DFT results

amorphous In-Ga-Zn oxide (In:Ga:Zn = 1:1:2), H atom (neighbours Ga at 1.72 Å (which has 5 O), Zn at 2.18 Å (4 O), In at 2.18 Å (5 O); nearest O at 2.41 and 2.42 Å) at interstitial H (charge -1; as H on metal; nearest metals Ga at 1.7 Å, Zn at 2.2 Å, In at 2.2 Å, Zn at 2.8 Å and In at 3.1 Å) by HSE06 on r2SCAN geometries (remark: such values missed their lab check, which had only other elements; a learned potential made the glass; usually not the lowest form at this charge) => ²H QCC (C_Q) 0.033 MHz, quadrupolar asymmetry parameter ηQ 0.72